Calculated properties

| formula | space group | system | functional | mean outward shift of the defect site's first shell of neighbours [Å] | largest shift of a host atom [Å] |
|---|---|---|---|---|---|
| intermetallic YHfFe$_4$ | F$\bar{4}$3m | neutral Fe monovacancy, 24-atom cell | PBEsol | 0.045 | 0.133 |